| formula | symmetry | system | theory | defect formation enthalpy ΔHf [eV] |
|---|---|---|---|---|
| MgY₃Pd₄ | P4/mmm | neutral Y-on-Mg antisite (Y_Mg), 32-atom cell, μi = μi(pure element) | r²SCAN | -0.5 |